| formula | system | method | remark | result |
|---|---|---|---|---|
| Mo-doped rutile GeO2 (P42/mnm) with 2.08% of the Ge sites substituted (7.5×10²⁰ cm⁻³) | periodically repeated neutral dopants, lattice constants fixed at the undoped r2SCAN values, no SOC | LAK on r²SCAN geometries | not checked against measurements | shift of the valence band edge on doping (aligned at the host's cores) -0.010 eV; spectral weight kept by the valence band edge 100 %; share of the valence band edge on Mo 0.1 %; spin splitting of the valence band edge (minority minus majority) 0.005 eV; shift of the conduction band edge on doping (aligned at the host's cores) 0.097 eV; spectral weight kept by the conduction band edge 97 % |
| P63mc phase of AlN incorporating 1.3×10²¹ Sb atoms per cm³ in place of 2.78% of its N atoms | periodically repeated neutral dopants, lattice constants fixed at the undoped r2SCAN values, no SOC | r²SCAN | not checked against measurements | shift of the valence band edge on doping (aligned at the host's cores) -0.167 eV; spectral weight kept by the valence band edge 84 %; share of the valence band edge on Sb 1.8 %; shift of the conduction band edge on doping (aligned at the host's cores) -0.087 eV; spectral weight kept by the conduction band edge 84 %; share of the conduction band edge on Sb 0.8 % |
| GaN (P63mc) with Bi on 1.39% of the N sites (6.1×10²⁰ cm⁻³) | periodic array of neutral dopants, at the undoped r2SCAN lattice, no spin-orbit coupling | r²SCAN | not checked against measurements | shift of the valence band edge on doping (aligned at the host's cores) -0.095 eV; spectral weight kept by the valence band edge 86 %; share of the valence band edge on Bi 0.9 %; shift of the conduction band edge on doping (aligned at the host's cores) 0.012 eV; spectral weight kept by the conduction band edge 96 %; share of the conduction band edge on Bi 0.5 % |
| Si3Ge:Al (P-4m2, [Al] = 1.9×10²⁰ cm⁻³, 0.521% of Si sites) | ordered alloy host, neutral dopants in a periodic supercell, site with 2 Si and 2 Ge neighbors, lattice fixed at undoped r2SCAN values, C2v site, without spin-orbit coupling | r²SCAN | not checked against measurements; another form is close in energy, and other methods may prefer it | shift of the valence band edge on doping (aligned at the host's cores) 0.042 eV; spectral weight kept by the valence band edge 93 %; share of the valence band edge on Al 1.1 %; shift of the conduction band edge on doping (aligned at the host's cores) 0.013 eV; spectral weight kept by the conduction band edge 100 %; share of the conduction band edge on Al 0.2 % |
| indium-doped cubic ZnS (space group F-43m), 6.25% Zn-site substitution, 1.6×10²¹ cm⁻³ | periodically repeated neutral dopants, lattice constants fixed at the undoped r2SCAN values, no SOC | r²SCAN | not checked against measurements; its carriers are neither clearly free nor bound | shift of the valence band edge on doping (aligned at the host's cores) 0.009 eV; spectral weight kept by the valence band edge 96 %; share of the valence band edge on In 0.7 %; spin splitting of the valence band edge (minority minus majority) 0.030 eV |
| cubic SrTiO3 (Pm-3m) with F on 1.23% of the O sites (6.2×10²⁰ cm⁻³) | periodic array of neutral dopants, at the undoped r2SCAN lattice, no spin-orbit coupling | TASK on r²SCAN geometries | not checked against measurements; forms that distort the whole host were lower | shift of the valence band edge on doping (aligned at the host's cores) -0.039 eV; spectral weight kept by the valence band edge 98 %; share of the valence band edge on F 0.1 %; shift of the conduction band edge on doping (aligned at the host's cores) 0.048 eV; spectral weight kept by the conduction band edge 99 %; share of the conduction band edge on F 0.0 % |
| GaAlAs2:S (P-4m2, [S] = 6.8×10²⁰ cm⁻³, 3.12% of As sites) | long-range-ordered alloy, regularly spaced neutral dopants, constrained to the pristine r2SCAN cell, no SO coupling | TASK on r²SCAN geometries | not checked against measurements | shift of the valence band edge on doping (aligned at the host's cores) -0.076 eV; spectral weight kept by the valence band edge 97 %; share of the valence band edge on S 1.1 %; shift of the conduction band edge on doping (aligned at the host's cores) -0.098 eV; spectral weight kept by the conduction band edge 95 %; share of the conduction band edge on S 2.5 % |
| GaAlAs2 (P-4m2) with Te on 6.25% of the As sites (1.4×10²¹ cm⁻³) | ordered alloy, periodic array of neutral dopants, at the undoped r2SCAN lattice, no spin-orbit coupling | HSE06 on r²SCAN geometries | not checked against measurements | shift of the valence band edge on doping (aligned at the host's cores) -0.089 eV; spectral weight kept by the valence band edge 99 %; share of the valence band edge on Te 6.0 %; shift of the conduction band edge on doping (aligned at the host's cores) -0.068 eV; spectral weight kept by the conduction band edge 99 %; share of the conduction band edge on Te 3.1 % |
| GaSb (F-43m) at 6.25% Te occupancy of the Sb site (1.1×10²¹ Te atoms per cm³) | periodic doping, neutral charge state, lattice vectors held at pristine r2SCAN+rVV10 values, SOC off | r²SCAN | not checked against measurements | shift of the valence band edge on doping (aligned at the host's cores) -0.126 eV; spectral weight kept by the valence band edge 98 %; share of the valence band edge on Te 3.5 %; shift of the conduction band edge on doping (aligned at the host's cores) -0.147 eV; spectral weight kept by the conduction band edge 97 %; share of the conduction band edge on Te 3.1 % |
| InAs (F-43m) with Pb on 6.25% of the In sites (1.1×10²¹ cm⁻³) | periodic array of neutral dopants, at the undoped r2SCAN+rVV10 lattice, no spin-orbit coupling | TASK on r²SCAN geometries | not checked against measurements; its carriers are neither clearly free nor bound | shift of the valence band edge on doping (aligned at the host's cores) -0.017 eV; spectral weight kept by the valence band edge 99 %; share of the valence band edge on Pb 1.3 %; spin splitting of the valence band edge (minority minus majority) 0.040 eV |
| heavily Cd-doped 4H-SiC (P6_3mc) with 2.78% substitution on the C sublattice (1.3×10²¹ cm⁻³) | ordered neutral h-site dopants, 4 Si neighbors, undoped-host lattice (r2SCAN), site sym. 3m, w/o SOC | r²SCAN | not checked against measurements; another form is close in energy, and other methods may prefer it | shift of the valence band edge on doping (aligned at the host's cores) -0.154 eV; spectral weight kept by the valence band edge 83 %; share of the valence band edge on Cd 0.5 %; shift of the conduction band edge on doping (aligned at the host's cores) 0.114 eV; spectral weight kept by the conduction band edge 80 %; share of the conduction band edge on Cd 8.9 % |
| 2H-MoTe2 (P63/mmc) with F on 6.25% of the Te sites (1.6×10²¹ cm⁻³) | bulk layered crystal, periodic array of neutral dopants, at the undoped r2SCAN+rVV10 lattice, site symmetry 3m, no spin-orbit coupling | LAK on r²SCAN+rVV10 geometries | not checked against measurements; another form is close in energy, and other methods may prefer it | shift of the valence band edge on doping (aligned at the host's cores) -0.104 eV; spectral weight kept by the valence band edge 83 %; share of the valence band edge on F 0.4 %; spin splitting of the valence band edge (minority minus majority) 0.074 eV; shift of the conduction band edge on doping (aligned at the host's cores) 0.213 eV; spectral weight kept by the conduction band edge 51 % |
| InSb (F-43m) with Be on 3.12% of the In sites (4.5×10²⁰ cm⁻³) | periodic array of neutral dopants, at the undoped r2SCAN+rVV10 lattice, no spin-orbit coupling | LAK on r²SCAN geometries | not checked against measurements | shift of the valence band edge on doping (aligned at the host's cores) 0.033 eV; spectral weight kept by the valence band edge 98 %; share of the valence band edge on Be 0.3 %; shift of the conduction band edge on doping (aligned at the host's cores) 0.047 eV; spectral weight kept by the conduction band edge 100 %; share of the conduction band edge on Be 1.0 % |
| cubic SiC (3C, F-43m) doped with 7.6×10²⁰ cm⁻³ B (1.56% of the Si sites) | periodically repeated neutral dopants, lattice constants fixed at the undoped r2SCAN values, no SOC | LAK on r²SCAN geometries | not checked against measurements | shift of the valence band edge on doping (aligned at the host's cores) 0.102 eV; spectral weight kept by the valence band edge 94 %; share of the valence band edge on B 1.3 %; shift of the conduction band edge on doping (aligned at the host's cores) 0.066 eV; spectral weight kept by the conduction band edge 100 %; share of the conduction band edge on B 0.2 % |
| P63mc phase of ZnO incorporating 2.6×10²¹ Ge atoms per cm³ in place of 6.25% of its Zn atoms | periodic array of neutral dopants, undoped r2SCAN lattice, site symmetry m, no SOC | r²SCAN | not checked against measurements | shift of the valence band edge on doping (aligned at the host's cores) -0.074 eV; spectral weight kept by the valence band edge 64 %; share of the valence band edge on Ge 0.7 % |
| wurtzite CdS (P63mc) with Br on 2.78% of the S sites (5.5×10²⁰ cm⁻³) | periodic array of neutral dopants, at the undoped r2SCAN+rVV10 lattice, no spin-orbit coupling | LAK on r²SCAN geometries | not checked against measurements | shift of the valence band edge on doping (aligned at the host's cores) -0.027 eV; spectral weight kept by the valence band edge 95 %; share of the valence band edge on Br 0.3 %; shift of the conduction band edge on doping (aligned at the host's cores) -0.041 eV; spectral weight kept by the conduction band edge 99 %; share of the conduction band edge on Br 0.8 % |
| 4H-SiC (P63mc) doped with vanadium to 3.0×10²¹ cm⁻³ (6.25% of the silicon sites) | periodic array of neutral dopants, site beside 4 C (quasi-cubic), at the undoped r2SCAN lattice, no spin-orbit coupling | TASK on r²SCAN geometries | not checked against measurements | shift of the valence band edge on doping (aligned at the host's cores) -0.147 eV; spectral weight kept by the valence band edge 83 %; share of the valence band edge on V 1.1 %; spin splitting of the valence band edge (minority minus majority) -0.001 eV; shift of the conduction band edge on doping (aligned at the host's cores) -0.051 eV; spectral weight kept by the conduction band edge 82 % |
| Te-substituted 2H-WSe2 (P63/mmc, 6.25% of the Se sublattice, 2.0×10²¹ dopants/cm³) | bulk layered compound, periodic impurities in the neutral charge state, lattice vectors from r2SCAN+rVV10 before doping, SOC off | LAK on r²SCAN+rVV10 geometries | not checked against measurements | shift of the valence band edge on doping (aligned at the host's cores) 0.015 eV; spectral weight kept by the valence band edge 98 %; share of the valence band edge on Te 1.4 %; shift of the conduction band edge on doping (aligned at the host's cores) -0.028 eV; spectral weight kept by the conduction band edge 98 %; share of the conduction band edge on Te 4.2 % |
| Sb-doped Zn2SnO4 (P4122), 12.5% Sb_Sn, 1.5×10²¹ cm⁻³ | periodically repeated neutral dopants, lattice constants fixed at the undoped r2SCAN values, no SOC | r²SCAN | not checked against measurements | shift of the valence band edge on doping (aligned at the host's cores) -0.058 eV; spectral weight kept by the valence band edge 99 %; share of the valence band edge on Sb 0.1 %; shift of the conduction band edge on doping (aligned at the host's cores) -0.159 eV; spectral weight kept by the conduction band edge 98 %; share of the conduction band edge on Sb 5.8 % |
| Cl-doped cubic ZnS (F-43m) with 1.56% of the S sites substituted (4.0×10²⁰ cm⁻³) | periodically repeated neutral dopants, lattice constants fixed at the undoped r2SCAN values, no SOC | LAK on r²SCAN geometries | not checked against measurements | shift of the valence band edge on doping (aligned at the host's cores) -0.023 eV; spectral weight kept by the valence band edge 97 %; share of the valence band edge on Cl 0.2 %; shift of the conduction band edge on doping (aligned at the host's cores) -0.059 eV; spectral weight kept by the conduction band edge 98 %; share of the conduction band edge on Cl 1.2 % |
| Si3Ge:Se (P-4m2, [Se] = 7.5×10²⁰ cm⁻³, 2.08% of Si sites) | ordered alloy host, neutral dopants in a periodic supercell, site with 2 Si and 2 Ge neighbors, lattice fixed at undoped r2SCAN values, C2v site, without spin-orbit coupling | HSE06 on r²SCAN geometries | not checked against measurements; another form is close in energy, and other methods may prefer it; its carriers are neither clearly free nor bound | shift of the valence band edge on doping (aligned at the host's cores) -0.095 eV; spectral weight kept by the valence band edge 97 %; share of the valence band edge on Se 2.0 %; shift of the conduction band edge on doping (aligned at the host's cores) -0.064 eV; spectral weight kept by the conduction band edge 97 %; share of the conduction band edge on Se 2.3 % |
| ZnTe (F-43m) with Cl on 6.25% of the Te sites (1.1×10²¹ cm⁻³) | periodic array of neutral dopants, at the undoped r2SCAN+rVV10 lattice, no spin-orbit coupling | TASK on r²SCAN geometries | not checked against measurements | shift of the valence band edge on doping (aligned at the host's cores) -0.144 eV; spectral weight kept by the valence band edge 91 %; share of the valence band edge on Cl 0.8 %; shift of the conduction band edge on doping (aligned at the host's cores) -0.402 eV; spectral weight kept by the conduction band edge 83 %; share of the conduction band edge on Cl 4.1 % |
| diamond-cubic Si (Fd-3m) with 3.12% of its atoms replaced by Be (1.5×10²¹ cm⁻³) | periodically repeated neutral dopants, lattice constants fixed at the undoped r2SCAN values, no SOC | LAK on r²SCAN geometries | not checked against measurements | shift of the valence band edge on doping (aligned at the host's cores) 0.349 eV; spectral weight kept by the valence band edge 90 %; share of the valence band edge on Be 7.6 %; shift of the conduction band edge on doping (aligned at the host's cores) 0.195 eV; spectral weight kept by the conduction band edge 98 %; share of the conduction band edge on Be 1.0 % |
| bulk BAs (F-43m) in which 1.56% of the boron sites are occupied by zinc (impurity density 5.7×10²⁰ cm⁻³) | periodically repeated neutral dopants, lattice constants fixed at the undoped r2SCAN values, no SOC | HSE06 on r²SCAN geometries | not checked against measurements | shift of the valence band edge on doping (aligned at the host's cores) 0.197 eV; spectral weight kept by the valence band edge 83 %; share of the valence band edge on Zn 4.4 %; shift of the conduction band edge on doping (aligned at the host's cores) 0.035 eV; spectral weight kept by the conduction band edge 98 %; share of the conduction band edge on Zn 0.7 % |